1. Pt in Fm-3m, #225, F–vacancy complex, vacancies in equilibrium, under 1 bar each of HF and H2, if no compound forms: r²SCAN+rVV10 on rescaled r²SCAN geometries (remark: not checked against measurements; run without spin, though r2SCAN would give the crystal moments) log10 of the solubility in F atoms per host atom (100 °C) -44.1, log10 of the solubility in F atoms per host atom (400 °C) -26.0, log10 of the solubility in F atoms per host atom (800 °C) -17.5
2. a-InGaZnO$_4$ with interstitial O, charge -2, as an oxide ion, with O bonded to Ga at 1.83 Å, Zn at 1.97 Å, In at 2.15 Å: r²SCAN (remark: a learned potential made the glass) highest harmonic wavenumber of the defect's atoms, with the host held 640 cm-1, Bader charge of that O -1.29 e